At the r²SCAN level, an In atom (bonded to 5 O and 1 H; to 6 O without the defect; 1.96 Å from the defect) at an O vacancy holding two H (charge 0; as two H on metals; the missing O was bonded to 3 In and 1 Zn; nearest metals In at 2.0 Å, Zn at 2.1 Å, In at 2.2 Å, In at 2.3 Å and Zn at 3.6 Å) in amorphous phase of In-Ga-Zn-O with 2:1:2 cation stoichiometry (remark: not checked against measurements; a learned potential made the glass; with the core hole its sign may differ) shows an initial-state In 1s binding-energy shift (relative to its element's mean in the defect-free film) of 0.38 eV and an initial-state In 1s binding-energy shift (relative to the same atom without the defect) of 0.10 eV.

At the r²SCAN level, an In atom (bonded to 5 O and 1 H; to 5 O without the defect; 2.02 Å from the defect) at an O vacancy with one H 2.4 Å away (charge -1; as H on metal; the missing O was bonded to 1 In, 1 Ga and 2 Zn; the metals nearest to the vacant site are In at 1.7 Å, In at 1.9 Å, Ga at 2.5 Å, In at 2.5 Å and In at 3.4 Å) in amorphous phase of In-Ga-Zn-O with 3:2:1 cation stoichiometry (remark: not checked against measurements; a learned potential made the glass; it may ionize in a larger cell; metals trap two of the electrons, and in HSE06 such forms are almost never as stable as charge +1; without the cell's charged background, about 0.2 eV higher per unit of positive charge; with the core hole its sign may differ) shows an initial-state In 1s binding-energy shift (relative to its element's mean in the defect-free film) of 0.17 eV and an initial-state In 1s binding-energy shift (relative to the same atom without the defect) of -0.10 eV.

At the r²SCAN level, an In atom (bonded to 6 O; 3.84 Å from the defect) at an O vacancy holding two H (charge 0; as two H on metals; the missing O was bonded to 4 In; nearest metals In at 2.1 Å, In at 2.2 Å, In at 2.5 Å, In at 2.5 Å and Ga at 3.6 Å) in amorphous phase of In-Ga-Zn-O with 3:1:2 cation stoichiometry (remark: not checked against measurements; a learned potential made the glass; with the core hole its sign may differ) shows an initial-state In 1s binding-energy shift (relative to its element's mean in the defect-free film) of -0.52 eV and an initial-state In 1s binding-energy shift (relative to the same atom without the defect) of -0.04 eV.

According to r²SCAN, an In atom (bonded to 5 O and 1 H; to 6 O without the defect; 2.00 Å from the defect) at an O vacancy holding one H (charge +1; as H on metal; the missing O was bonded to 3 In; nearest metals In at 2.1 Å, In at 2.2 Å, In at 2.9 Å, In at 3.7 Å and In at 3.7 Å) in amorphous phase of In-Ga-Zn-O with 4:1:1 cation stoichiometry (remark: not checked against measurements; a learned potential made the glass; without the cell's charged background, about 0.2 eV higher per unit of positive charge; with the core hole its sign may differ) has an initial-state In 1s binding-energy shift (relative to its element's mean in the defect-free film) of -0.14 eV and an initial-state In 1s binding-energy shift (relative to the same atom without the defect) of 0.42 eV.

According to r²SCAN, an In atom (bonded to 6 O; 2.63 Å from the defect) at interstitial H (charge +1; as a hydroxyl; nearest metals Ga at 2.4 Å, In at 2.6 Å, Ga at 2.7 Å, In at 2.7 Å and Ga at 2.8 Å) in In-Ga-O in the amorphous phase (In:Ga at. ratio 2:1) (remark: not checked against measurements; a learned potential made the glass; without the cell's charged background, about 0.2 eV higher per unit of positive charge; with the core hole its sign may differ) has an initial-state In 1s binding-energy shift (relative to its element's mean in the defect-free film) of 0.30 eV and an initial-state In 1s binding-energy shift (relative to the same atom without the defect) of 0.04 eV.

At the r²SCAN level, an In atom (neighbours O at 2.05, 2.06, 2.07 and 2.13 Å; nearest metal Ga at 3.17 Å; 2.19 Å from the defect) at an O vacancy (charge +2; the missing O was bonded to 3 In; nearest metals In at 2.1 Å, In at 2.2 Å, In at 2.4 Å, Ga at 3.2 Å and In at 3.3 Å) in amorphous InGaZnO4 (remark: not checked against measurements; a learned potential made the glass; without the cell's charged background, about 0.2 eV higher per unit of positive charge; with the core hole its sign may differ) shows an initial-state In 1s binding-energy shift (relative to its element's mean in the defect-free film) of 0.69 eV and an initial-state In 1s binding-energy shift (relative to the same atom without the defect) of 0.89 eV.

At the r²SCAN level, an In atom (neighbours O at 2.12, 2.13, 2.19, 2.28 and 2.35 Å; H at 1.90 Å; nearest metal In at 3.30 Å; 1.9 Å from the defect) at an O vacancy with one H 2.1 Å away (charge -1; as H on metal; the missing O was bonded to 3 In and 1 Zn; the metals nearest to the vacant site are In at 1.6 Å, In at 1.8 Å, Zn at 2.4 Å, In at 2.8 Å and In at 3.5 Å) in amorphous phase of In-Ga-Zn-O with 10:1:1 cation stoichiometry (remark: not checked against measurements; a learned potential made the glass; it may ionize in a larger cell; metals trap two of the electrons, and in HSE06 such forms are almost never as stable as charge +1; without the cell's charged background, about 0.2 eV higher per unit of positive charge; with the core hole its sign may differ) shows an initial-state In 1s binding-energy shift (relative to its element's mean in the defect-free film) of -0.17 eV and an initial-state In 1s binding-energy shift (relative to the same atom without the defect) of -0.09 eV.

At the r²SCAN level, an In atom (neighbours O at 2.00, 2.03, 2.06 and 2.09 Å; nearest metal Ga at 3.23 Å; 2.26 Å from the defect) at an O vacancy (charge +2; the missing O was bonded to 3 In and 1 Ga; nearest metals In at 2.3 Å, Ga at 2.4 Å, In at 2.6 Å, In at 2.8 Å and In at 3.8 Å) in amorphous In-Ga oxide (In:Ga = 1:1) (remark: not checked against measurements; a learned potential made the glass; without the cell's charged background, about 0.2 eV higher per unit of positive charge; with the core hole its sign may differ) shows an initial-state In 1s binding-energy shift (relative to its element's mean in the defect-free film) of 0.57 eV and an initial-state In 1s binding-energy shift (relative to the same atom without the defect) of 0.48 eV.